DFT results

## CdZn7Se2Te6 (Pmm2), -1.6% biaxial strain in the (010) plane
MACE-MPA-0 (machine-learned potential) results
volume: 28.5 Å³ per atom

## LiVO₃ (#8)
BEEF-vdW results
volume: 15.7 Å³ per atom

## Na₂PdO₃ (#12)
DFT-LDA results
volume: 10.6 Å³ per atom

## Sc3N2 (R-3m)
HISS results
volume: 14.1 Å³ per atom